Calculated properties

DFT-PBEsol predicts that AgAu4Zr [#12] (remark: doubtful: the cells may differ in a second way, such as a distortion that only some of them made, so their differences needn't come from the stated change) has a density of states within about 0.2 eV of the Fermi energy of 0.473 states/eV per atom, an intraband plasma frequency ωp (isotropic average) of 4.510 eV and a bulk resistivity × MFP, directional mean of 14.78 10⁻¹⁶ Ω m². DFT-HSE06 predicts that AuPdRhZr [#47] (ε_[010] = -1.6%, uniaxial) has a computed energy band gap of 0.0 eV. PBEsol+SOC gives Pt8NiAu [P4/m] (remark: doubtful) a total magnetic moment per atom of 0.0 μB/atom. DFT-r2SCAN predicts that O6Sb2SnSr [#146] (+4.5% axial strain along [0001] at fixed cross-section) (remark: doubtful; without LO-TO splitting) has a highest Γ-point phonon frequency of 697 cm-1. DFT (LDA) predicts that NaAgS [Cmme] has a computed energy band gap of 2.1 eV. optB88-vdW gives antiperovskite InNSc3 (-3.6% axial strain along [110] at fixed cross-section) a density of states within about 0.2 eV of the Fermi energy of 0.464 states/eV per atom, an energy difference ΔE with respect to the unstrained lattice of 17.51 meV per atom and a uniaxial stress σ (positive in tension) of -9.027 GPa. Experimentally, unstrained SZn (2H, P63mc) has a band gap of 3.91 eV (2 K, gap at Gamma). DFT-HSE06 gives wurtzite SZn [#186] (+2.25% [0001]/[1-100] shear strain) a computed energy band gap of 3.4 eV. SOGGA11 predicts that InMg2Zr [#123] has a density of states within about 0.2 eV of the Fermi energy of 0.521 states/eV per atom, an avg. Fermi velocity vF of 4.293 10⁵ m/s, a shear modulus (VRH average) of 39.23 GPa, a VRH-averaged elastic modulus E of 95.86 GPa, an elastic stiffness c11 of 97.72 GPa and an elastic stiffness c12 of 52.44 GPa. DFT-HSE06 predicts that CuGaPd2 [#225] has a computed energy band gap of 0.0 eV. r2SCAN+SOC predicts that Ga2N2TaTi3 [#156] has a density of states within about 0.2 eV of the Fermi energy of 0.445 states/eV per atom. DFT-r2SCAN gives Ag2CdGeSe3Te [#8] ((010) in-plane biaxial strain of +0.8%) (remark: doubtful: the gap is so narrow that the bands may be crossed or inverted) a computed energy band gap of 0.1 eV. DFT-r2SCAN predicts that ScTi [#51] has a bulk modulus B0 of 77 GPa. OFR2 predicts that HfSc3Ga4Sb4 [I4mm] (on the lattice of HfTi3Ga4Sb4) has a density of states within about 0.4 eV of the Fermi energy of 0.541 states/eV per atom. rVV10 gives ReS3TaTe [#156] a volume per atom of 20 Å^3/atom. DFT-HSE06 predicts that ScInNb2S8 [P2] has a crystallographic density Dx of 3.901 g/cc, a mean distance to the closest neighbouring atom of 2.399 angstrom, a unit-cell edge length a of 5.743 angstrom, a b-axis lattice constant of 7.196 angstrom, a cell length c of 6.203 angstrom and an angle between the a and c axes of the conventional cell of 91.06 deg. SevenNet-l3i5 (machine-learned potential) gives Sc3CoAl3Ge2 [P-62m] a volume per atom of 17 Å^3/atom.